Simulation summary

Calculations on O-deficient site (V_O) with added S close to the a-Al2O3/a-InGaZnO4 interface (5.1 Å into the a-Al2O3 from interface 1) with r2SCAN (remark: one site in one model; a nearby site is lower; a lower state of another sort isn't counted; a lower structure may be missing; includes a wider rearrangement of the stack; not checked against measurements) yield a sulfur binding energy (positive when bound, relative to the free atom) for EF at the top of the valence band of amorphous InGaZnO4 of 3.35 eV.

With HISS, we obtain for O-deficient site (V_O) with added S close to the a-Al2O3/a-InGaZn4O7 interface (0.2 Å into the a-Al2O3 from interface 1) (remark: one site in one model; a nearby site is lower; a lower state of another sort isn't counted; not checked against measurements) a sulfur binding energy (positive when bound, relative to the free atom) for a charge-conserving reaction at q = +1 of 3.09 eV.